Computed values

| Crystal | System | Method | Remark | Result |
|---|---|---|---|---|
| amorphous SiO2 with 4.1 Si-CH3 groups/nm² | reaction Mo(CO)6 → Mo(CO)5* + CO, cell footprint 1.45 nm², gas pressure set to 10 Pa | transition-state theory on ωB97M-V//r2SCAN+rVV10 | r2SCAN+rVV10 missed its lab check on sticking probabilities; may include the release of crowding strain; one patch of a glass that a learned potential made; the slab may have a lower form | base-10 logarithm of the per-site net rate in s⁻¹ at 150 °C, assuming no competing reactions -7.7; base-10 logarithm of the per-site net rate in s⁻¹ at 250 °C, assuming no competing reactions -6.1; base-10 logarithm of the per-site net rate in s⁻¹ at 350 °C, assuming no competing reactions -4.9; base-10 logarithm of the per-site net rate in s⁻¹ at 450 °C, assuming no competing reactions -4.1 |
| bare tungsten(110) | reaction Hf(NMe2)4 → Hf(NMe2)3* + NMe2* (Hf(NMe2)4 = tetrakis(dimethylamido)hafnium) at a full inhibitor layer of benzenethiol (bound by PhSH → C6H5* + S* + ½ H2; 2.0 per nm²), cell footprint 1.48 nm², gas pressure set to 10 Pa | transition-state theory on rev-vdW-DF2//r2SCAN+rVV10 | not checked against measurements; the inhibitors move aside, over an unknown barrier; the product can fall back, so it assumes a further step that takes 1 s; with estimated vibrations | base-10 logarithm of the per-site net rate in s⁻¹ at 150 °C, assuming no competing reactions -13.6; base-10 logarithm of the per-site net rate in s⁻¹ at 250 °C, assuming no competing reactions -12.7; base-10 logarithm of the per-site net rate in s⁻¹ at 350 °C, assuming no competing reactions -13.7 |
| amorphous HfO2 with 6.7 OH/nm² | reaction [C2H3O2]* + Ru(tmm)(CO)3 → [C2H3O2]Ru(tmm)(CO)2* + CO (Ru(tmm)(CO)3 = tricarbonyl(trimethylenemethane)ruthenium) at a full inhibitor layer of acetic acid (bound by AcOH + OH* → C2H3O2* + H2O; 6.7 per nm²), less one molecule per cell,, cell footprint 1.19 nm², gas pressure set to 10 Pa | transition-state theory on rev-vdW-DF2//r2SCAN+rVV10 | not checked against measurements; an unconfirmed saddle; one patch of a glass that a learned potential made; with estimated vibrations | base-10 logarithm of the per-site net rate in s⁻¹ at 150 °C, assuming no competing reactions -16.9; base-10 logarithm of the per-site net rate in s⁻¹ at 250 °C, assuming no competing reactions -13.8; base-10 logarithm of the per-site net rate in s⁻¹ at 350 °C, assuming no competing reactions -11.6 |
| bare ruthenium(0001) | reaction C2H5O* → C2H5* + O* at a full inhibitor layer of ethanol (bound by EtOH → C2H5O* + ½ H2; 5.7 per nm²), 1.57 nm² surface unit cell | transition-state theory on r2SCAN+rVV10 | this method missed its lab check on layers' densities and losses; the loss may only thin the layer; the product can fall back, so it assumes a further step that takes 1 s; the products may lie far above their lowest places; the reference surface relaxed to a lower form; with estimated vibrations | base-10 logarithm of the per-site net rate in s⁻¹ at 150 °C, assuming no competing reactions -3.5; base-10 logarithm of the per-site net rate in s⁻¹ at 250 °C, assuming no competing reactions -2.0; base-10 logarithm of the per-site net rate in s⁻¹ at 350 °C, assuming no competing reactions -1.8; base-10 logarithm of the per-site net rate in s⁻¹ at 450 °C, assuming no competing reactions -1.6 |